1. Co (Fm-3m), crystal surface cut parallel to the (5 -1 1) plane, unreconstructed, vicinal to (100): RPBE on rescaled PBEsol geometries (remark: not checked against measurements) surface energy 2.29 J/m2
2. unsupported 2-cation-layer HfO$_2$ (211) slab cleaved from the antipolar Pbca phase, indexed on a 10.0 × 5.2 × 5.0 Å cell, bare: r2SCAN on r2SCAN+rVV10 geometries (remark: not checked against measurements; it may have no barrier to the lower form; only metastable) surface energy (mean of both faces) 1.38 J/m2, energy relative to the bulk monoclinic (P21/c) phase 1003.9 meV per cation, magnitude of the difference between its faces' vacuum levels 0.00 eV
3. freestanding Hf$_{0.5}$Zr$_{0.5}$O$_2$ membrane with (010) faces and 4 cation layers, derived from the polar oIII polymorph (Pca2_1), polar axis c, Hf and Zr in alternate planes, bare: PBEsol on r2SCAN+rVV10 geometries (remark: not checked against measurements; it may have no barrier to the lower form; only metastable) surface energy (mean of both faces) 1.79 J/m2, energy relative to the bulk monoclinic (P21/c) phase 796.3 meV per cation, magnitude of the difference between its faces' vacuum levels 0.00 eV